{"formula": "bare Si(100), with buckled dimers (p(2×2))", "case": "one impact of a neutral 25 eV H atom, incident along the normal, aimed at a point 0.1 Å from the highest Si atom, on a line that passes 0.10 Å from Si at the top and 1.82 Å from Si 1.4 Å below the top, slab at 0 K", "xc": "PBEsol molecular dynamics", "remark": "not checked against measurements; the pseudopotentials make the closest collision's repulsion too low; one trajectory, not a mean", "outgoing kinetic energy of the scattered hydrogen projectile [eV]": 21.47, "final-to-initial energy ratio of scattered H [%]": 85.9}
{"formula": "alpha-Ga2O3", "sg": "R-3c", "case": "In on Ga's site, neutral, 1e20 defects/cm³, averaged over directions", "xc": "PBEsol (partly with r²SCAN force constants) + T-matrix and Boltzmann transport", "remark": "the same calculation in r2SCAN missed its lab check", "lattice thermal conductivity κL at 300 K in the mass-only approximation for defect scattering [W/(m·K)]": 14.8, "κL (300 K, defect IFC perturbation only) [W/(m·K)]": 14.9}
{"formula": "3C-SiC", "case": "Se_C defect, charge state +2", "xc": "HSE06 (partly with r²SCAN force constants) + T-matrix", "remark": "not checked against measurements; the defect's scattering is probably a little low; a weak resonance can come from the cell's size", "resonance frequency for phonon scattering [THz]": 5.3}
{"formula": "gaseous TaOBr⁺", "case": "doublet, cation of: bromooxotantalum", "xc": "ωB97X-D3(BJ)", "zero-point energy [eV]": 0.102}